DFT results

formula, system, theory, remark, shortest Sn-Se bond distance (Sn coordination number 5) [Å], distance from 5-coordinate Sn to its farthest Se neighbor [Å]
monolayer of SnSe isostructural with SnS, "at +4% strain along the armchair axis with the other axis held, uniform polarization reversal at fixed lattice, at the transition state", r2SCAN+rVV10, not checked against measurements, 2.67, 3.45